{"formula": "amorphous InGaZnO4 (cooled at 270 K/ps)", "case": "O atom (bonded to 1 In, 1 Ga and 1 Zn; to 2 In, 1 Ga and 1 Zn without the defect; 2.23 Å from the defect) at an O vacancy holding one H (charge -1; as H on metal; the missing O was bonded to 1 In and 2 Ga; nearest metals Ga at 1.7 Å, Ga at 1.8 Å, In at 2.5 Å, Ga at 3.4 Å and Zn at 3.4 Å)", "xc": "r²SCAN", "remark": "not checked against measurements; a learned potential made the glass; metals trap two of the electrons, and in HSE06 such forms are almost never as stable as charge +1; includes a lasting rearrangement of the glass; without the cell's charged background, about 0.2 eV higher per unit of positive charge; with the core hole its sign may differ", "initial-state contribution to the O 1s binding energy shift from the average over O atoms in the defect-free film [eV]": 0.24, "ΔEB(O 1s, initial state) with respect to the same site in the defect-free cell [eV]": -0.13}
{"formula": "the reaction IrF6* + Si(CH3)3* → IrF5* + SiF(CH3)3* on Ir(111)", "xc": "r2SCAN+rVV10//rev-vdW-DF2", "remark": "this method puts whole depositions too far uphill", "ΔEr (each adsorbed species calculated separately) [eV]": -1.34}
{"formula": "monoclinic HfO2", "sg": "P21/c", "case": "arsenic hopping between interstitial positions, path: the lowest for long-range travel along one line, charge +3", "xc": "GGA-PBEsol", "remark": "not checked against measurements", "activation energy for migration [eV]": 3.03, "migration volume (positive if pressure raises the barrier) [Å3]": 4.2, "∂Em/∂ε_biax in the (001) plane, tensile strain positive [meV/%]": -43, "slope of the hopping barrier versus tensile strain for uniaxial loading along [100] [meV/%]": 6}
{"formula": "tetragonal (P42/nmc) Hf0.5Zr0.5O2 with Sm on 6.25% of the cation sites and compensating vacancies on 1.56% of the O sites", "case": "stress-free, one quasi-random Hf15Zr15Sm2O63 cell", "xc": "LDA", "remark": "not checked against measurements", "one third of the trace of the optical dielectric tensor": 5.35}
{"formula": "amorphous oxide of Ga and Zn in the atomic ratio 5:1", "case": "O atom (bonded to 4 Ga; 3.10 Å from the defect) at interstitial H (charge +1; as a hydroxyl; nearest metals Ga at 2.3 Å, Ga at 2.4 Å, Zn at 2.4 Å, Ga at 2.7 Å and Ga at 2.8 Å)", "xc": "r²SCAN", "remark": "not checked against measurements; a learned potential made the glass; without the cell's charged background, about 0.2 eV higher per unit of positive charge; with the core hole its sign may differ", "initial-state contribution to the O 1s binding energy shift from the average over O atoms in the defect-free film [eV]": -0.13, "ΔEB(O 1s, initial state) with respect to the same site in the defect-free cell [eV]": -0.01}
{"formula": "hydroxylated m-ZrO2(-111) surface (4.5 bridging OH/nm²)", "case": "reaction O-H* + Mo(PhEt)2 → O-Mo(PhEt)(PhEt·H)* (Mo(PhEt)2 = bis(ethylbenzene)molybdenum), 10 Pa gas pressure, 1.33 nm² cell", "xc": "transition-state theory on rev-vdW-DF2//r2SCAN+rVV10", "remark": "this method missed its lab check on sticking probabilities; a lower path may exist; with estimated vibrations", "Arrhenius activation energy of the surface reaction starting from the adsorbed state at 250 °C [eV]": 1.23, "log10 k_fwd (k_fwd in s⁻¹, adsorbed reactant) at 250 °C": 1.2, "decadic logarithm of the reverse reaction rate constant, k in s⁻¹, at 250 °C": 5.8, "log10 of the forward turnover frequency in s⁻¹ at 250 °C, neglecting the reverse reaction": -5.5}
{"formula": "amorphous oxide of In and Ga in the atomic ratio 1:1", "case": "In atom (with a share of the trapped electrons; neighbours O at 2.10, 2.17, 2.31 and 2.37 Å; nearest metal In at 2.78 Å; 2.68 Å from the defect) at interstitial H (charge -1; as a hydroxyl; nearest metals Ga at 2.5 Å, In at 2.7 Å, Ga at 2.8 Å, In at 3.1 Å and Ga at 3.3 Å)", "xc": "HSE06 on r2SCAN geometries", "remark": "such values missed their lab check, which had only other elements; a learned potential made the glass; it may ionize in a larger cell; metals trap two of the electrons, and in HSE06 such forms are almost never as stable as charge +1; includes a lasting rearrangement of the glass; the sign means little, as η is near 1", "¹¹⁵In quadrupolar coupling constant C_Q [MHz]": -350, "asymmetry parameter of the nuclear quadrupole interaction": 0.89}
{"formula": "orthorhombic SiP", "sg": "Cmc21", "xc": "RPBE//rev-vdW-DF2", "remark": "not checked against measurements", "ΔHf (from solid Si and black phosphorus) [eV per atom]": -0.18}
{"formula": "CH3C(C)CH + O → CH2C(C)CH + OH reaction with all species adsorbed on Ru(10-15)", "xc": "harmonic transition-state theory on r2SCAN+rVV10//rev-vdW-DF2", "remark": "the same calculation in rev-vdW-DF2 missed its lab check on barriers", "log10 of the site-normalized forward rate constant in s⁻¹ at unit coverages, 200 °C": -2.7, "log10 of the site-normalized forward rate constant in s⁻¹ at unit coverages, 300 °C": -0.1, "log10 of the site-normalized forward rate constant in s⁻¹ at unit coverages, 400 °C": 1.8, "log10(k_rev/s⁻¹) at 300 °C, per site at unit coverages": 5.5}
{"formula": "zinc-blende GaAs", "sg": "F-43m", "case": "Te on As's site", "observed": "GaAs (F-43m): defect level below the conduction band 5.8 meV (for Te, donor, As site), defect level below the conduction band 5.786 meV (for Te, donor, As site)", "xc": "r2SCAN with HSE06 band edges + a hydrogenic model with r2SCAN's band mass", "remark": "spin-orbit coupling matters here, and is left out; this method missed its lab check", "(1+/0) thermodynamic transition level above the valence band edge [eV]": 1.35, "(1+/0) thermodynamic transition level below the conduction band edge [eV]": 0.01}
{"formula": "SbF⁺ + H + 2e⁻ channel in electron ionization of gaseous SbHF", "xc": "r2SCAN-D4//ωB97X-D3(BJ)", "remark": "not checked against measurements", "0 K thermochemical threshold energy [eV]": 11.27}
{"formula": "Si(110) with a single hydrogen atom chemisorbed on each first-layer silicon atom", "case": "etch step (*Si)(*SiH)SiF2 + HF(g) + H2O(g) → (*Si)SiF3 + *SiH2 + H2O(g) (HF breaking the Si-Si chain bond, with H2O as the proton's relay; once the site has reacted with 1 HF), supercell cross-section 1.25 nm²", "xc": "HSE06-D3(BJ)//r2SCAN+rVV10", "remark": "r2SCAN+rVV10 missed its lab check on barriers; a lower path may exist", "activation energy from the adsorbed state [eV]": 1.50, "transition state energy ETS referenced to the free reactants [eV]": 0.74, "reverse barrier from the adsorbed products [eV]": 1.52}
{"formula": "Mn_Al at the Σ3 (112)[1-10] STGB in CsCl-type NiAl", "case": "1 solute atom per 0.80 nm²", "xc": "r²SCAN", "remark": "not checked against measurements", "segregation energy at the most stable site, relative to a substitutional site in bulk NiAl (negative = favorable segregation) [eV]": -0.15}
{"formula": "gas-phase ion-pair formation e⁻ + GeH3Et → GeH2Et⁺ + H⁻ + e⁻", "xc": "r2SCAN-D4//ωB97X-D3(BJ)", "remark": "not checked against measurements", "0 K thermochemical threshold energy [eV]": 10.10}
{"formula": "polar orthorhombic HfO2 (No. 29) with Al on 6.25% of cation sites, filling adjacent cation planes perpendicular to the b axis one after another, and compensating vacancies on 1.56% of O sites", "case": "zero stress, Hf30Al2O63 supercell, homogeneous switching via Pbcm with O atoms crossing the cation planes", "xc": "r2SCAN+rVV10", "volume per cation at the transition state [Å3]": 32.31, "calculated bandgap energy (at the transition state) [eV]": 3.87}
{"formula": "ferroelectric LiTaO3", "case": "F_{i}", "xc": "r²SCAN", "remark": "the spin is unsure; a lower state may be missing", "unpaired electron number in the q = -1 state": 0.0}